| Compound | Case | Theory | Remark | Nuclear quadrupole coupling constant of ⁵⁵Mn [MHz] |
|---|---|---|---|---|
| GaN | vacancy-Mn pair (Va_N–Mn_Ga), charge +3, spin 2, about Cs symmetry, nucleus: Mn with 3 N at 1.88 to 1.91 Å, part of the defect and with the most spin | PBEsol on HSE06 geometries | not checked against measurements | -106 |